Computed values

Calculations on Rb2Ni(H2P2O7)2·2H2O (P-1) with HSE yield a magnitude of the largest Ni magnetic moment within atomic spheres of 1.75 Bohr magnetons.
Calculations on Cu2RaO2 (I41/amd) with r²SCAN yield a distance to the convex hull of 0.0 meV/atom, an E_coh per atom of 4.41 eV per atom, a density of 7.32 g cm⁻³ and a DFT+SOC formation energy of -1.420 eV per atom.
Calculations on Bi2(SO4)3 (C2/c) with r²SCAN yield a V/N of 17 Å^3/atom.
Calculations on NpGaSrO6 (P-31c) with r²SCAN yield a zz component of the Sr electric-field-gradient tensor in its principal axis system of -4.09 ×10²¹ V/m², a quadrupole asymmetry parameter for strontium of 0.00, an abs(CQ) for Sr of 30.1 MHz, a highest pure quadrupole resonance frequency of strontium of 5.02 MHz, a zz component of the Ga electric-field-gradient tensor in its principal axis system of 0.103 ×10²¹ V/m² and a quadrupole asymmetry parameter for gallium of 0.00.
Calculations on AlZn2Pt4Y (R-3m) with r²SCAN yield a zz component of the Al electric-field-gradient tensor in its principal axis system of -1.14 ×10²¹ V/m², a quadrupole asymmetry parameter for aluminum of 0.00, an abs(CQ) for Al of 4.06 MHz and a highest pure quadrupole resonance frequency of aluminum of 1.22 MHz.
Calculations on Ga2AuMg8 (Immm) with r²SCAN yield a V/N of 20 Å^3/atom.
Calculations on PuCuNaTeSe2 (P21/m) with r2SCAN+rVV10 yield an abs(CQ) for Cu of 12.0 MHz, a highest pure quadrupole resonance frequency of copper of 6.16 MHz, a zz component of the Te electric-field-gradient tensor in its principal axis system of 24.1 ×10²¹ V/m² and a quadrupole asymmetry parameter for tellurium of 0.97.
Calculations on SnSr4N4 (P-1) with r²SCAN yield a mean Bader basin volume V_Bader of Sr of 19.1 Å3, a mean Bader basin volume V_Bader of Sn of 16.9 Å3 and a mean Bader basin volume V_Bader of N of 20.2 Å3.